First-principles data

1. HfZrGe2 in Pmc21, (010) surface, 10.7 Å film: HSE06 (remark: doubtful: it includes the strain energy of another functional's geometry) surface energy 2.28 J/m2
2. Ba₂In₆Sn in #164: PET-OMat-S (machine-learned potential) elastic constant C44 14.29 GPa, Poisson's ratio (Hill average) 0.320, longitudinal speed of sound in a polycrystal 2.792 km/s, transverse speed of sound in a polycrystal 1.435 km/s, elastic Debye temperature 151.6 K
3. La₂YNi in #62, neutral vacancy on the nickel sublattice, 32-atom cell, chemical potentials of the pure elements: PET-OMat-S (machine-learned potential) defect formation energy 1.09 eV
4. YScCSe in #160: HSE06 calculated band gap 0.73 eV
5. Fe3GaAl2 in P4/mmm, Co substituting for Fe (14-fold site), 1 in 12: PBEsol+DMFT largest lasting moment of a d shell in the paramagnet 0.672 μB, largest instantaneous moment of a d shell 1.772 μB
6. MgTa₂Se₂S₂ in #58: MS2 hole mass (harmonic mean over directions) 0.604 m_e
7. TaReSi in #189, (101̄0)-oriented surface, film thickness 5.9 Å: r²SCAN+SOC work function 4.62 eV
8. post-perovskite CaIrO₃, (1 1 0)-oriented surface, film thickness 12.1 Å: GAM (remark: doubtful) work function 4.76 eV